With r²SCAN, we obtain for SnPb3SeS3 (No. 221) (remark: doubtful: it includes the strain energy of another functional's geometry) an energy of mixing ΔE_mix (reference states: Pb4SeS3 and Sn4SeS3, both in space group Pm-3m) of 10.95 meV per atom.